Computed values

When Al1 N3 Ti2 (space group I4/mmm, #139) is calculated with r2SCAN, the volume per atom is 9.1 Å³/atom. We ran a sum over the Fermi surface (r2SCAN on LDA's structure, without spin-orbit coupling) on C3 I9 Y8 (space group C2/m, #12) and found that its resistivity × electron MFP, worst axis is 688.7 10⁻¹⁶ Ω m² and its current spin polarization P (majority minus minority) is 0.0 %. When Ba1 Bi1 Pd1 (space group P-6m2, #187) is calculated with r2SCAN+rVV10, the net spin moment is 0.00 Bohr magnetons per atom. When F1 Hf1 N1 (space group Pbcm, #57) is calculated with HSE06, the net spin moment is 0.00 Bohr magnetons per atom. When Br5 Li1 Pb2 (space group I4/mcm, #140) is calculated with DD-r2SCANH with spin-orbit coupling, the theoretical energy band gap is 4.26 eV. We ran DD-r2SCANH with spin-orbit coupling on As1 Cu1 K2 (space group Cmcm, #63) and found that its theoretical energy band gap is 2.26 eV. When LiBe2BS4 (space group Pmn21) is calculated with GW (G0W0 from r2SCAN), the theoretical energy band gap is 4.90 eV. We ran r2SCAN on As1 Na3 S4 (space group R3c, #161) and found that its calculated density is 2.57 g/cm³ and its atomization energy per atom is 3.16 eV atom⁻¹. We ran r2SCAN+D4 on As1 O6 Sc3 (space group I213, #199) and found that its volume per atom is 12.2 Å³/atom. We ran r2SCAN+rVV10 on Br2 Cl1 Cs1 (space group P4/mmm, #123) and found that its volume per atom is 46.1 Å³/atom. We ran a fit to the RPA's screening (on r2SCAN's bands) on Au2 Br1 Cl1 (space group Pmma, #51) and found that its range-separation parameter is 1.25 Å⁻¹. We ran r2SCAN+rVV10 on F7 Pb1 Rb3 (space group Cm, #8) and found that its volume per atom is 19.3 Å³/atom. We ran r2SCAN+rVV10, averaged at 300 K on Ga2 Mg1 Te4 (space group I-4, #82) and found that its direction-averaged hole mass is 0.82 m0. When RbSc(SO4)2 (space group P-3) is calculated with r2SCAN, the theoretical energy band gap is 5.25 eV. When Ba2 Ge1 O12 Sr2 Ti3 (space group R-3m, #166) is calculated with r2SCAN, the formation enthalpy is -3.18 eV atom⁻¹. When Ba1 Fe2 N2 (space group Ibam, #72) is calculated with PBEsol, the calculated density is 5.72 g/cm³ and the density of states at the Fermi level is 0.25 per eV per atom.